We ran hybrid DFT (HSE06) on stannic oxide (P4₂/nmc, No. 137) and found that its calculated band gap is 2.5 eV. Experiment gives SnO2 (phase not stated) a band gap of 3.5 eV (approximate value, undoped n-type). When 8H-zinc(II) sulfide is calculated with PBE+D3, the calculated smallest direct gap is 1.991 eV. Experimentally, it has a band gap of 3.83 eV (8H). When MnFeNi₂ (C2/m, No. 12) (under uniaxial strain of -1% in the [100] direction) is calculated with MEAM (force field) (remark: not the ground state), the energy relative to the unstrained cell is 0.813 meV/atom and the uniaxial stress, positive in tension is -2.260 GPa. We ran DFT (PBEsol) on InGa2N3 (I-4m2) (-2% biaxial strain in the (001) plane) and found that its calculated band gap is 0.7 eV. We ran DFT (r2SCAN) on IrCo2NiSi8 (C2/m) and found that its mean distance from the Ir site to its 8 nearest neighbours is 2.437 Å. When CoNiGeS₄ (Cm, No. 8) is calculated with MACE-MPA-0 (machine-learned potential), the volume is 17 Å³/atom. We ran PBE0 on Hg₃SSe₂ (I4̄m2, No. 119) (at the lattice parameters of Cd₃SSe₂) (remark: doubtful: the run may have ended in a false, metastable or unconverged electronic or spin state) and found that its calculated band gap is 0.3 eV. We ran MACE-MPA-0 (machine-learned potential) on CdZn3 (Pmm2) (+1.6% uniaxial strain along [010]) and found that its energy relative to the unstrained cell is 0.385 meV/atom and its uniaxial stress, positive in tension is 0.423 GPa. We ran DFT (r2SCAN) on delafossite copper(I) gallium oxide and found that its mean electron effective mass is 0.48 m_e. We ran PET-OMat-S (machine-learned potential) on YGe₂ (P6/mmm, No. 191) and found that its volume is 22 Å³/atom. We ran B3LYP on Sn3ZnO4 (Pmm2) (Pmm2 order with 45% unlike pairs) (remark: doubtful: it includes the strain energy of another functional's geometry) and found that its energy relative to the Pmm2 order with 35% unlike pairs is 0.026 meV/atom. We ran DFT (PBEsol) on B2CS (R3m) and found that its lattice constant a is 2.890 Å, its lattice constant c is 14.81 Å, its density is 3.053 g/cm³, its mean distance to the nearest neighbour is 1.685 Å, its shortest distance from S to its first shell of neighbours is 1.894 Å and its longest distance from S to its first shell of neighbours is 1.894 Å. When ScZrTaV (Pmm2, No. 25) ((001) biaxial strain, ε = +2.25%) is calculated with DFT (PBE), the density of states within about 0.2 eV of the Fermi level is 1.204 states/eV per atom, the mean Fermi velocity is 2.865 10⁵ m/s, the energy relative to the unstrained cell is 10.51 meV/atom and the mean in-plane stress, positive in tension is 3.717 GPa. We ran DFT (PBEsol) on ZnPbSi (P6₃/mmc, No. 194) and found that its lowest optical phonon at the zone centre (negative if imaginary) is -36.85 cm⁻¹. We ran HSEsol on rhombohedral barium titanium oxide and found that its calculated smallest direct gap is 4.490 eV. In experiments on BaTiO3 (P4mm), the smallest direct gap is 3.05 eV (298 K, optical absorption). We ran GFN1-xTB (tight binding) on GeSi5N8 (Pm) (-2.25% biaxial strain in the (100) plane) and found that its calculated smallest direct gap is 4.280 eV. We ran PET-OMat-S (machine-learned potential) on Ga₂NP (P6̄m2, No. 187) (remark: doubtful: it includes the strain energy of another functional's geometry) and found that its formation energy is 0.4 eV/atom. When WGe (Pmma, No. 51) is calculated with DFT (PBE), the volume is 15 Å³/atom. When Zr₃N₂O₃ (Cmcm, No. 63) (under uniaxial strain of -1% in the [001] direction) is calculated with DFT (PBEsol), the lattice constant a is 4.045 Å, the lattice constant b is 10.61 Å, the lattice constant c is 10.47 Å, the density is 5.171 g/cm³, the mean distance to the nearest neighbour is 2.097 Å and the shortest distance from Zr to its first shell of neighbours is 2.076 Å. When TlGaSeTe (C2, No. 5) ([100], [010] shear strain component = +2.25%) is calculated with DFT (PBE), the mean distance to the nearest neighbour is 2.734 Å, the shortest distance from Se to its first shell of neighbours is 2.479 Å and the longest distance from Se to its first shell of neighbours is 2.905 Å. We ran DFT (r2SCAN) on CsFeSnO₄ (Imm2, No. 44) and found that its largest spin moment on one atom is 3.960 μB. When a 2D slab of Sn₃GeSe₄ is calculated with DFT (r2SCAN) (remark: doubtful), the electron affinity is 3.5 eV. When TaGa₃ (I4/mmm, No. 139) ((001) biaxial strain, ε = +1%) is calculated with DFT (PBEsol), the strain normal to the (001) plane is -0.518 %. We ran GFN1-xTB (tight binding) on rock-salt TiN (Fm-3m) (+0.75% uniaxial strain along [110]) and found that its energy relative to the unstrained cell is 0.479 meV/atom and its uniaxial stress, positive in tension is 1.974 GPa.